r²SCAN with spin–orbit coupling predicts that C10H4CuN5O2 in P-1 has a spin-orbit-induced spin splitting in the valence band of 0.00 meV, a valence-band spin-splitting constant of 0.00 eV Å, a SOC-induced conduction-band spin splitting of 0.00 meV and a spin-splitting coefficient α for conduction electrons of 0.00 eV Å.
r²SCAN with spin–orbit coupling predicts that C26H36N2O2 in P-1 has a spin-orbit-induced spin splitting in the valence band of 0.00 meV, a valence-band spin-splitting constant of 0.00 eV Å, a SOC-induced conduction-band spin splitting of 0.00 meV and a spin-splitting coefficient α for conduction electrons of 0.00 eV Å.
r²SCAN with spin–orbit coupling gives Na4Be3O5 in C2/c a spin-orbit-induced spin splitting in the valence band of 0.00 meV, a valence-band spin-splitting constant of 0.00 eV Å, a SOC-induced conduction-band spin splitting of 0.00 meV and a spin-splitting coefficient α for conduction electrons of 0.00 eV Å.
r²SCAN with spin–orbit coupling predicts that Cs2ZnSiO4 in Cmc2_1 has a spin-orbit-induced spin splitting in the valence band of 3 meV, a valence-band spin-splitting constant of 0.06 eV Å and a SOC-induced conduction-band spin splitting of 0.00 meV.
r²SCAN with spin–orbit coupling gives Li2YInBr6 in R3 a spin-orbit-induced spin splitting in the valence band of 18 meV and a SOC-induced conduction-band spin splitting of 72 meV.
r²SCAN with spin–orbit coupling predicts that C6H4N2O7 in P2_1 has a spin-orbit-induced spin splitting in the valence band of 0.00 meV and a SOC-induced conduction-band spin splitting of 0.00 meV.
r²SCAN with spin–orbit coupling gives Ba2H3Br in P-3m1 a spin-orbit-induced spin splitting in the valence band of 0.00 meV, a valence-band spin-splitting constant of 0.00 eV Å, a SOC-induced conduction-band spin splitting of 0.00 meV and a spin-splitting coefficient α for conduction electrons of 0.00 eV Å.
r²SCAN with spin–orbit coupling gives BiHg4S2Cl5 in P21 a spin-orbit-induced spin splitting in the valence band of 2 meV, a SOC-induced conduction-band spin splitting of 34 meV and a spin-splitting coefficient α for conduction electrons of 0.18 eV Å.
r²SCAN with spin–orbit coupling predicts that K3(AsF6)Cl2 in C2/m has a spin-orbit-induced spin splitting in the valence band of 0.00 meV, a valence-band spin-splitting constant of 0.00 eV Å, a SOC-induced conduction-band spin splitting of 0.00 meV and a spin-splitting coefficient α for conduction electrons of 0.00 eV Å.
r²SCAN with spin–orbit coupling predicts that C3H4KN3OS3 in P-1 has a spin-orbit-induced spin splitting in the valence band of 0.00 meV, a valence-band spin-splitting constant of 0.00 eV Å, a SOC-induced conduction-band spin splitting of 0.00 meV and a spin-splitting coefficient α for conduction electrons of 0.00 eV Å.
r²SCAN with spin–orbit coupling predicts that C12H14N2O7S in P-1 has a spin-orbit-induced spin splitting in the valence band of 0.00 meV, a valence-band spin-splitting constant of 0.00 eV Å, a SOC-induced conduction-band spin splitting of 0.00 meV and a spin-splitting coefficient α for conduction electrons of 0.00 eV Å.
r²SCAN with spin–orbit coupling gives SrB2S4 in P2_1/c a spin-orbit-induced spin splitting in the valence band of 0.00 meV, a valence-band spin-splitting constant of 0.00 eV Å, a SOC-induced conduction-band spin splitting of 0.00 meV and a spin-splitting coefficient α for conduction electrons of 0.00 eV Å.
r²SCAN with spin–orbit coupling predicts that SnI2 in C2/m has a spin-orbit-induced spin splitting in the valence band of 0.00 meV, a valence-band spin-splitting constant of 0.00 eV Å, a SOC-induced conduction-band spin splitting of 0.00 meV and a spin-splitting coefficient α for conduction electrons of 0.00 eV Å.
r²SCAN with spin–orbit coupling predicts that Ag6SeSCl2 in P1 has a spin-orbit-induced spin splitting in the valence band of 25 meV, a SOC-induced conduction-band spin splitting of 0.00 meV and a spin-splitting coefficient α for conduction electrons of 0.09 eV Å.
r²SCAN with spin–orbit coupling predicts that K3ScSi2O7 in P63/mmc has a spin-orbit-induced spin splitting in the valence band of 0.00 meV, a valence-band spin-splitting constant of 0.00 eV Å, a SOC-induced conduction-band spin splitting of 0.00 meV and a spin-splitting coefficient α for conduction electrons of 0.00 eV Å.
r²SCAN with spin–orbit coupling predicts that thallium tin trichloride in R-3 has a spin-orbit-induced spin splitting in the valence band of 0.00 meV, a valence-band spin-splitting constant of 0.00 eV Å, a SOC-induced conduction-band spin splitting of 0.00 meV and a spin-splitting coefficient α for conduction electrons of 0.00 eV Å.